DFT results

| Compound | Case | Theory | Remark | Energy of substitutional C relative to the lowest-energy C configuration there [eV] | Energy penalty for interstitial occupancy by C relative to its most stable state there [eV] |
|---|---|---|---|---|---|
| lateral C transport along the coincidence interface of the (111) face of Cu with the Si-terminated (111) face of 3C-SiC | surface cell ratio 13:9, misorientation 13.9°, ε1 = -1.4% and ε2 = -1.4% in SiC | RPBE | the same calculation in r2SCAN missed its lab check; an idealized interface | 0.51 | 0.00 |